First-principles data

## AlH(CH₃)₂(ads) → AlH(CH₃)(ads) + CH₃(ads) on Al₃Ti(110) (Al termination, Cl precoverage 10.0 nm⁻²), 1.4 nm² cell
rev-vdW-DF2 results
remark: this method missed its lab check on clean surfaces' barriers; the surface itself rearranges; the layer rearranges into a lower form than its reference; an adsorbed state may be short-lived; the layer has a lower arrangement that the search missed; may include a further rebuilding of the surface; only an estimate, as no saddle converged
reverse activation barrier from the separately adsorbed products: 0.11 eV

## bilayer of GaSe-type GaInS2 (S-In-Ga-S from the bottom) on SnSe2 sliding from AbC AbbA to AbC BccB stacking, sites lettered from the bottom, anions in capitals, strained to a common lattice
DFT (LDA) results
remark: not checked against measurements; the LDA lacks long-range dispersion
interlayer binding energy (in AbC AbbA stacking): 10.53 meV/Å²